Calculated properties

Q: What does CCSD(T)//ωB97X-D3(BJ) give for gaseous TiBr4 (name: titanium tetrabromide) (remark: not checked against measurements; a large triples correction)?
A: The vertical electron affinity is 2.33 eV, the adiabatic electron affinity is 2.80 eV and the anion vertical detachment energy is 3.09 eV.

Task: estimate the ωB97M-V//r2SCAN+rVV10 result for the reaction Al* + F* + H2(g) → AlH* + HF(g) at a top Al atom (originally bonded to 4 F and 2 O) on amorphous AlOF model (1.39 nm² supercell with the surface rebuilt) (remark: not checked against measurements; one site of one small amorphous model).
Answer: reaction energy of the ligand's uptake 1.88 eV

Task: estimate the harmonic transition-state theory on optB88-vdW//rev-vdW-DF2 result for the reaction Ta((CH3)3CN)(N(CH3)2)2(NH)* → Ta((CH3)3CN)(N(CH3)2)2N* + H* on N-terminated ε-TaN(10-11) (remark: the same calculation in rev-vdW-DF2 missed its lab check on barriers).
Answer: log10 of the forward rate constant in s⁻¹ (200 °C) 3.7, log10 of the forward rate constant in s⁻¹ (300 °C) 5.2, log10 of the forward rate constant in s⁻¹ (400 °C) 6.2 and log10 of the backward rate constant in s⁻¹ (300 °C, per site at unit coverages) -4.9

Task: estimate the ωB97X-D3(BJ) result for gaseous RhCl3⁺ (quartet, cation of: rhodium trichloride) (remark: a ground state's spin is unsure).
Answer: shortest Rh-Cl distance (center to ligand) 2.094 Å, longest Rh-Cl distance (center to ligand) 2.127 Å, smallest Cl-Rh-Cl angle 105 degrees and largest Cl-Rh-Cl angle 150 degrees